DFT results

Task: estimate the r²SCAN+rVV10 result for the 121Sb Mössbauer parameters of AcSbS in P4/nmm, No. 129.
Answer: Sb IS vs. InSb -0.97 mm/s, eQV_zz(Sb) 19.77 mm/s, antimony electric field gradient (V_zz) -45.1 ×10²¹ V/m² and asymmetry parameter η of the Sb EFG tensor 0.00

Task: estimate the r²SCAN+rVV10 result for Y8P3Te4Se in R-3m.
Answer: NN Y–P separation 2.77 angstrom, NN Y–Se separation 2.88 angstrom and NN Y–Te separation 3.06 angstrom

Task: estimate the r2SCAN meta-GGA result for La2Co3IrP4 in P-4m2, No. 115.
Answer: mean La Bader volume 18.7 Å3, mean Co Bader volume 11.8 Å3, mean Ir Bader volume 18.7 Å3 and mean P Bader volume 16.0 Å3

Task: estimate the r²SCAN+rVV10 result for CaPaBr6 in C2/m, No. 12.
Answer: protactinium site moment 0.97 Bohr magnetons

Task: estimate the r²SCAN+U result for BaVOF4 in Fdd2.
Answer: bulk modulus B_0 53 GPa

Q: What does r2SCAN meta-GGA give for Sr2AgZn4Sn3 in P-4m2, No. 115?
A: The L* (CIELAB colour) is 79, the CIELAB a* (+ red, − green) is -1, the b* value is -1 and the CIE 1976 a,b chroma is 1.

Task: estimate the r2SCAN meta-GGA result for Zr3RhPd2 in Cmmm.
Answer: abs. cross section per particle volume (small sphere in water, 400–700 nm) 23 μm²/μm³ and abs. cross section per particle volume (small sphere in water, 700–1350 nm) 4.6 μm²/μm³

Task: estimate the r2SCAN meta-GGA result for Zr2MnGa8 in P4/mmm.
Answer: bulk modulus B_0 99 GPa

Q: What does r2SCAN meta-GGA give for Ba2Pt8As in Amm2?
A: The average net Bader charge per Ba atom is 1.35 e, the average net Bader charge per Pt atom is -0.37 e and the average net Bader charge per As atom is 0.24 e.

Q: What does r2SCAN meta-GGA give for MnNi4Zn7 in P-1, No. 2?
A: The mean Mn Bader volume is 11.9 Å3, the mean Ni Bader volume is 12.7 Å3 and the mean Zn Bader volume is 12.3 Å3.

Q: What does r2SCAN meta-GGA give for SrRuO3 in Cmcm?
A: The average net Bader charge per Sr atom is 1.59 e, the average net Bader charge per Ru atom is 1.79 e and the average net Bader charge per O atom is -1.13 e.

Q: What does r2SCAN meta-GGA give for YNi5Si2 in Immm, No. 71?
A: The shear modulus G is 80.6 GPa, the E is 208 GPa, the negative ratio of transverse to axial strain is 0.29, the ρ_calc is 6.95 g cm⁻³, the hydrostatic bulk modulus is 164 GPa and the universal elastic anisotropy (A_U) is 0.52.